{"compound": "InSb₃Se₄Te₂", "system": "nanosheet", "method": "r2SCAN", "remark": "doubtful", "ionization potential [eV]": 5.7}
{"compound": "Ga2Al3As5", "space_group": "C2", "system": "neutral Al vacancy (site 2 of 2), 40-atom cell", "method": "LDA", "remark": "doubtful: the moment doesn't fit the electron count, so bands are partly filled on this k-mesh", "net spin moment of the cell [μB]": 0.778, "largest spin moment on one atom [μB]": 0.125}
{"compound": "SrZn₂F₆", "space_group": "P3̄1m, trigonal", "method": "PET-MAD-S 1.6 (machine-learned potential)", "lowest optical phonon at the zone centre (negative if imaginary) [cm⁻¹]": 100.5}
{"compound": "La₃Cu₂", "space_group": "I4/mmm, tetragonal", "method": "r2SCAN", "density of states within about 0.2 eV of the Fermi level [states/eV per atom]": 1.045}
{"compound": "V2Pt3", "space_group": "I4/mmm", "system": "neutral B interstitial, 25-atom cell, Pt-rich", "method": "PET-OMat-S (machine-learned potential)", "defect formation energy [eV]": 1.1}
{"compound": "Nb5Cu4Si4", "space_group": "I4/m", "system": "Au substituting for Cu, 12.5% Au", "method": "BEEF-vdW", "density of states within about 0.4 eV of the Fermi level [states/eV per atom]": 0.357}
{"compound": "ordered LaFeGe₀.₅Si₀.₅", "space_group": "P4mm, tetragonal", "system": "neutral antisite Ge on the Si sublattice, 24-atom cell", "method": "r2SCAN", "density of states within about 0.4 eV of the Fermi level [states/eV per atom]": 0.830}
{"compound": "Cr₂Co", "space_group": "I4/mmm, tetragonal", "method": "MEAM (force field)", "remark": "doubtful: it relaxed to a cell whose proportions differ from the given one's by over 8%", "shear modulus (Hill average) [GPa]": 43.54, "Young's modulus (Hill average) [GPa]": 120.7, "elastic constant C11 [GPa]": 298.1, "elastic constant C12 [GPa]": 104.6, "elastic constant C13 [GPa]": 154.1, "elastic constant C33 [GPa]": 185.1}